tetragonal ZnRu$_{2}$Si in P4/mmm, (110) slab, 6.2 Å film by WC (remark: doubtful: it includes the strain energy of another functional's geometry) -> specific surface energy 2.14 J m⁻²
Cd2HgTe3 in I-4m2, (100) surface, 7.1 Å film by DFT (LDA) (remark: doubtful: it includes the strain energy of another functional's geometry) -> specific surface energy 0.39 J m⁻²
monoclinic InAl$_{5}$N$_{6}$ in C2/m by DFT-PBE -> mean atomic volume 9.3 Å3/atom
S in P3221, Sb substituting for S, 1 in 27 by DFT-PBE -> substitution energy 0.46 eV
hexagonal MoWO$_{2}$S$_{2}$ in P$\bar{6}$m2, under -1% of biaxial strain in the (0001) plane (on the ordered crystal's own axes) by DFT-PBEsol -> electronic density of states near the Fermi level (within about 0.4 eV) 0.136 states/eV per atom
trigonal GaIn$_{2}$ScN$_{4}$ in P3m1, neutral indium-on-gallium antisite defect, 32-atom cell by DFT-HSE06 -> computed width of the largest electronic gap close to E$_{F}$ 1.743 eV, computed energy of the lowest unoccupied state relative to the highest occupied state 1.743 eV
HfTiMo2S4Te4 in P3m1 by DFT (LDA) -> electronic density of states near the Fermi level (within about 0.4 eV) 0.428 states/eV per atom
CuPt-ordered GaInP$_{2}$, (11$\bar{2}$0) slab, 4.0 Å film by PBEsol+D3(BJ) -> computed E$_{g}$^dir 1.996 eV; vs lab value: bulk Ga0.5In0.5P (CuPt-ordered, R3m): band gap 1.85 eV (298 K, ordered alloy, smallest gap observed)
trigonal NbTi$_{2}$Mn$_{3}$P$_{6}$ in P$\bar{3}$1m by BLYP -> total magnetic moment per atom 0.59 μB/atom
monoclinic CdSbSe$_{3}$ in C2/m by PBE+D3(BJ) -> computed E$_{g}$^dir 0.635 eV
triclinic SiO$_{2}$ in P1, neutral hydrogen interstitial defect, 24-atom cell by DFT (LDA) (remark: doubtful) -> computed width of the largest electronic gap close to E$_{F}$ 3.365 eV; vs lab value: undoped SiO2 (phase not stated): band gap 9.0 eV (indirect)
ZnSe, (110) slab, 8.0 Å film by PBEsol+D3(BJ) -> specific surface energy 0.72 J m⁻²; vs lab value: surface energy 0.6 J/m² ((110) face, fracture energy, fracture experiments)